compound, case, theory, remark, result
bare alpha-Al2O3 (1-102), "surface Al atom (bonded to 5 O, and to O of the adsorbate; 0.2 Å below the adsorbate-free surface's top heavy atom) beside intact adsorbed MeOH, θ = 0.82 nm⁻²", r²SCAN ΔSCF on r²SCAN+rVV10 geometries, "its calibration, in a metal, may not carry over", "Al 2p3/2 core-level binding energy (CLBE, from the surface's pre-adsorption vacuum level, aligned to one measured peak) 79.27 eV"
clean Al(111), "surface Al atom (bonded to 9 Al, and to W of the adsorbate; 0.1 Å above the adsorbate-free surface's top heavy atom; one of 3 alike) beside the adsorbed product of the step W(CO)6 → W(CO)5* + CO*, θ = 0.91 nm⁻²", RPBE ΔSCF on r²SCAN+rVV10 geometries, "its lab check passed, but had no case like this; the product may have lower forms", "Al 2p3/2 core-level binding energy (CLBE, Fermi-level reference, aligned to one measured peak) 72.81 eV; binding energy offset of the aluminum 2p3/2 photoemission peak from the substrate's own peak 0.16 eV"
F-covered AlN(0001) (3 F per 4 topmost Al), "surface Al atom (bonded to F and 3 N; 1.7 Å below the adsorbate-free surface's top heavy atom; one of 2 alike) beside intact adsorbed SiCl4, θ = 1.00 nm⁻²", r²SCAN ΔSCF on r²SCAN+rVV10 geometries, "its lab check passed, but had no case like this; the slab has an unscreened polarization field; the slab's own field lowers the top's lines by roughly 0.55 eV against the substrate's; its calibration, in a metal, may not carry over; at best metastable, as a reacted form is lower; a bond of the surface opens", "Al 2p3/2 core-level binding energy (CLBE, from the surface's pre-adsorption vacuum level, aligned to one measured peak) 79.56 eV"